compound	symmetry	case	functional	remark	result
diamond cubic Si	Fd-3m	S at a substitutional site neighboring an interstitial O atom, charge +1, spin 1/2, about C1 symmetry, nucleus: Si with 3 Si at 2.31 to 2.32 Å, with the most spin	HSE06	the isotropic part lacks core polarization	smallest-magnitude principal value of the ²⁹Si hyperfine tensor -132 MHz; intermediate-magnitude principal value of the ²⁹Si hyperfine tensor -132 MHz; largest-magnitude principal value of the ²⁹Si hyperfine tensor -291 MHz
OH-terminated α-cristobalite SiO2(101) bearing 4.9 single Si–OH groups per square nanometer	-	Cl atom (bonded to Ta; Cl-Ta 2.25 Å) of intact adsorbed TaCl5, θ = 0.61 nm⁻²	r2SCAN on r2SCAN+rVV10 geometries	-	net Bader charge of the chlorine atom in the ground state -0.46 e; atoms-in-molecules (AIM) charge on Cl with the core vacancy present and its charge counted 0.14 e; increase in the adsorbate's Bader electron population with the core hole (an overestimate of the charge transfer) 0.11
rearranged OH-bearing amorphous InGaZnO4 surface at an adsorbed HF coverage of 5.2 nm⁻²	-	1.16 nm² slab cell	r2SCAN+rVV10	a rebuilt layer, which a real surface needn't reach; from a provisional projection; one patch of a glass that a learned potential made	pre-modification mean ICOHP of the back bonds to O that survive, at surface Zn that becomes bonded to 2 added F -1.70 eV; back-bond strength as mean ICOHP after modification, intact Zn–O bonds of surface Zn bonded to 2 added F -1.60 eV
bare Ru(0001) surface	-	full inhibitor layer of butanoic acid (bound by nPrCOOH → C4H7O2* + ½ H2), 1.57 nm² surface unit cell, packing density 6.3 molecules/nm²	r2SCAN+rVV10	-	largest opening diameter after removal of the most weakly bound molecule 1.8 Å; van der Waals surface coverage 1; maximum opening diameter 0.0 Å; mean top-atom height of the adsorbed molecules above the surface 6.6 Å
Hf on Ga's site with added H near the interface of amorphous HfO2 on amorphous InGaZnO4	-	2.9 Å into the amorphous InGaZnO4 from interface 1	HSE06	one site in one model; shallow levels aren't counted	stable charge state across the a-InGaZnO4 band gap 2 e